First-principles data

TaVSe5 in I4mm by GGA-PBE -> average volume per atom 38 Å^3/atom
Pd2Ni2GeSi3 in Pm, -2.4% biaxial strain in the (010) plane by GGA-PBE (remark: doubtful) -> total energy per atom referenced to zero strain 4.596 meV per atom
ZrHf3O8 in #21 by GGA-PBEsol (remark: doubtful) -> heat of formation -3.6 eV/atom
ScBN2 in P3m1 by GGA-PBE -> average volume per atom 10 Å^3/atom
Al6PAs5 in Pm, -3% biaxial strain in the (001) plane by r²SCAN -> longest Al bond length in the first coordination shell 2.452 angstrom, out-of-plane strain ε⊥ for the (001) orientation 1.540 %
Sb2S2Te in #139, at 1 GPa by GGA-PBE -> computed bandgap energy 0.0 eV
CoPt in #221 by GGA-PBE -> mean density of states in a window of roughly ±0.2 eV centred on EF 1.630 states/eV per atom, average vF 2.445 10⁵ m/s, spin polarisation in the vicinity of the Fermi level -86.55 %, maximum spin magnetic moment on a single atom 1.956 μB; vs measured: CoPt (CuAuI type, P4/mmm): ordered moment = 1.6 μB (for Co, atomically ordered)
MoS2, two-dimensional crystal, +1.6% uniaxial strain in its plane, at right angles to a shortest lattice vector by HSE -> computed bandgap energy 2.1 eV
Sc2O3 in #167, -1% uniaxial strain along [1-100] by r²SCAN -> softest optical mode frequency at q = 0 (negative if unstable) 208.8 1/cm
2H-SnS2 in P-3m1, -1% uniaxial strain along [11-20] by HSE06@PBE -> computed minimum direct band gap 2.673 eV; vs measured: unstrained SnS2 (CdI2 type (C6), P-3m1): smallest direct gap = 2.88 eV (direct transition, optical absorption)
HfPdSi in #62 by r2SCAN+rVV10 -> softest optical mode frequency at q = 0 (negative if unstable) 100.2 1/cm
Cd4SbB3O10 in #8, -1% biaxial strain in the (010) plane by LDA -> CBM effective mass 0.88 m_0